| Formula | Symmetry | Functional | Remark | Net moment [μB per atom] |
|---|---|---|---|---|
| La3Ni4Ge4 | Immm | r2SCAN meta-GGA | - | 0.00 |
| Mg3Rh3Ge | R-3m | r2SCAN meta-GGA | - | 0.00 |
| RbAg2Cl3 | Cmcm | r²SCAN+rVV10 | - | 0.00 |
| Hf4AlC3 | P63/mmc | r2SCAN meta-GGA | - | 0.00 |
| Ba | Fm-3m | r2SCAN meta-GGA | - | 0.00 |
| CsMgFeF6 | Imma | r²SCAN+U | - | 0.00 |
| CdIn2GeN4 | I-42m | r2SCAN meta-GGA | - | 0.00 |
| Cu2MgSnTe4 | I-42m | optB86b-vdW | - | 0.00 |
| Ti6InSb | Pm-3 | r2SCAN meta-GGA | - | 0.87 |
| monoclinic YbNbO4 | - | r2SCAN meta-GGA | the magnetic order is undecided | 0.17 |
| Ti6NbRh5 | Immm | r2SCAN meta-GGA | - | 0.00 |
| Fe2Ir3 | R-3m | r2SCAN meta-GGA | - | 0.00 |
| SrCuBi | P63/mmc | r2SCAN meta-GGA | - | 0.00 |
| Mg5SeS4 | I4/mmm | r²SCAN+rVV10 | - | 0.00 |
| MgTiN2 | I41/amd | r2SCAN meta-GGA | - | 0.00 |
| ZrRh6Ge3P | P-6m2 | r2SCAN meta-GGA | - | 0.00 |